Simulation summary

Be₂SnGeP₄ [I4̄] by r2SCAN meta-GGA → crystallographic density Dx 3.70 g/cm³, ΔE vs. competing phases 15 meV/atom, cohesion energy 3.84 eV/atom
Ag₈Mg₃Ga₄WF₂₈ [P1] by HSEsol → computed band gap 1.14 eV